DFT results

| Formula | Symmetry | System | Theory | Remark | net moment change per monovacancy (ΔM_vac) [μ_B] |
|---|---|---|---|---|---|
| Sr4GeN4 | P2_1/c, #14 | neutral N vacancy | r2SCAN | unsure | 0.00 |
| Cd5TeSe4 | P3m1 | neutral Se vacancy | r2SCAN+rVV10 | - | 0.00 |
| MoHgO4 | I4_1/a, #88 | neutral O vacancy | HSE06 | - | 0.00 |
| Pd4Sr3As4 | Pmmm, #47 | neutral Sr vacancy | r2SCAN | - | 0.00 |